Simulation summary

| crystal | symmetry | functional | remark | result | lab value |
|---|---|---|---|---|---|
| skutterudite Ru$_4$LaSb$_{12}$ | - | r2SCAN | - | electric field gradient V$_{zz}$ at La 0.00 ×10²¹ V/m²; electric field gradient V$_{zz}$ at Ru 5.22 ×10²¹ V/m²; electric field gradient asymmetry η at the ruthenium nucleus 0.00; absolute value of the nuclear quadrupole coupling constant of ruthenium 58.1 MHz; highest zero-field quadrupole resonance frequency of the Ru nuclei 17.4 MHz; electric field gradient V$_{zz}$ at Sb -19.3 ×10²¹ V/m² | - |
| NbLiO$_3$ | Pnma, orthorhombic | r2SCAN | - | bandgap pressure coefficient α$_P$ 19.1 meV/GPa; theoretical band-gap deformation potential dE_g/d ln V -2.21 eV; theoretical rate of change of the minimum vertical gap with the natural logarithm of volume -0.26 eV; hydrostatic bulk modulus 116 GPa | NbLiO3 (trigonal, R3c): bulk modulus 117.38 GPa (single crystal, 298 K, Hill average of single-crystal constants, adiabatic, ultrasonic pulse) |
| MgLaB | Cmcm, orthorhombic | r2SCAN | - | bandwidth of hyperbolic dispersion 0.00 eV; interband ε$_2$ averaged over 800–2500 nm 34 | - |
| Cu$_2$SrSb$_2$ | P4/nmm, tetragonal | r2SCAN | - | unscreened Drude ħω_p 4.70 eV; minimum unscreened ħω_p over polarizations 2.50 eV; ħω of the lowest plasmon 13.43 eV; opaque-surface solar absorptance α$_{sol}$ 49 %; VLT (10 nm film) 34 %; bandwidth of hyperbolic dispersion 0.54 eV | - |
| C$_{20}$H$_{28}$Ag$_2$N$_4$O$_{10}$S$_2$ | P-1, triclinic | r2SCAN + SOC | - | r2SCAN band gap with spin-orbit coupling 2.64 eV | - |
| SnPt$_6$Pd | P4/mmm, tetragonal | r2SCAN | metallic, and in good metals electrons carry most of the heat | Pugh's ratio B/G 4.72; longitudinal sound velocity 4.05 km/s; S-wave velocity V$_S$ 1.65 km/s; average sound velocity 1.86 km/s; θ$_{Debye}$ 221 K; minimum lattice thermal conductivity κ$_{min}$ 0.65 W/m-K | - |
| SnCaSiS$_4$ | P2$_1$/m, monoclinic | r2SCAN+rVV10 | - | hydrostatic bulk modulus 25.2 GPa | - |
| Ca3TeS2 | P-3m1 | r2SCAN+rVV10 | - | bandgap pressure coefficient α$_P$ -60.0 meV/GPa; theoretical band-gap deformation potential dE_g/d ln V 3.27 eV; theoretical rate of change of the minimum vertical gap with the natural logarithm of volume 2.06 eV; hydrostatic bulk modulus 54.4 GPa | - |